Simulation summary

Formula; Symmetry; System; Method; Result
monoclinic CdMg3Se3Te3Zn2; #8; -; DFT-PBEsol; calculated smallest direct gap 1.355 eV
monoclinic tetrabromomethane (CBr4); #15; -; HSE06+D3; calculated smallest direct gap 4.436 eV
AlAsO4; C2221; -; DFT-HSE06; "calculated smallest direct gap 6.197 eV; hole mass (harmonic mean over directions) 2.546 m_e"
HfZrO4; I41/a; -; revTPSS; calculated smallest direct gap 4.458 eV
Pb4Sn2S3Se3; Cm; -; DFT-HSE06; calculated smallest direct gap 0.598 eV
trigonal HfSe10Sn4; #164; [1-100] axis strained uniaxially by -3%; HSE06+D3; "calculated smallest direct gap 1.624 eV; energy relative to the unstrained cell 7.726 meV/atom; uniaxial stress, positive in tension -3.264 GPa"
monoclinic Al2BiIn8P8Sb; #6; (010) plane strained biaxially by +1%; DFT-HSE06; calculated smallest direct gap 0.419 eV
triclinic C10H12N2O4; #2; -; HSE06+D3(BJ); "calculated smallest direct gap 5.330 eV; hole mass (harmonic mean over directions) 2.053 m_e"